DFT results

## In₃Ga₂P₂As₃ [R3m]
PET-OMAD-S (machine-learned potential) results
remark: without LO-TO splitting
highest Γ-point phonon frequency: 344 cm⁻¹

## Mg2Si [Fm-3m], neutral Si-on-Mg antisite, 24-atom cell
TASK results
calculated occupied-unoccupied gap: 0.000 eV